Simulation summary

barite (barium sulfate); r2SCAN0; elastic modulus C33 114 GPa; elastic modulus C44 7.5 GPa; elastic modulus C66 26.0 GPa
orthorhombic tantalum(V) nitride (Cmcm), geometry optimized with r2SCAN; DD-r2SCANH with spin-orbit coupling; computed min. direct gap 2.48 eV